DFT results

[r²SCAN] Y3Se2S2 in C2/m, (001) surface, 6.8 Å film: average distance from each atom to its closest neighbor = 2.732 angstrom, separation of the film's two opposite outermost atomic planes = 5.115 angstrom, minimum atomic pair distance r_min = 2.704 angstrom
[PBEsol] LaAgIn5 in P4/mmm: DOS within ~0.4 eV of EF = 0.449 states/eV per atom
[PBEsol] ZrRhAl5 in P4/mmm: E_f = -0.63 eV/atom
[r2SCAN+rVV10] Al₄Ni₂IrRu in R3̄m (remark: doubtful: it includes the strain energy of another functional's geometry): E_f = -0.76 eV/atom